Calculated properties

crystal; space group; case; functional; result
AlInO3; R3c; -; DFT (LDA); "hole effective mass (harmonic mean over directions) 2.693 m_e; Hill-averaged shear modulus GH 108.2 GPa; E_VRH 273.8 GPa; largest normal-mode wavenumber at the simulation cell's Brillouin-zone center 694.5 cm^-1; alloy formation enthalpy from the R-3c parent compounds In2O3 and Al2O3 40.47 meV atom⁻¹; νH 0.265"
elemental silver; -; (110) face, t_film = 8.6 Å; DFT (LDA); density of states at the Fermi level 0.335 states/eV per atom
AuCu3-type YIn3; -; -; DFT (LDA); average DOS within approximately ±0.2 eV of the Fermi level 0.448 states/eV per atom
aluminum monoxycarbide; Ima2; (010) face, t_film = 7.8 Å; DFT-r2SCAN; IP 4.3 eV